DFT results

Formula	Symmetry	System	Method	Remark	Maximum zone-center phonon frequency (no LO-TO splitting) [cm-1]
BaSrCo2O6	P4/mmm	initialized in the P4/mmm phase	SevenNet-0 (machine-learned potential)	without LO-TO splitting	367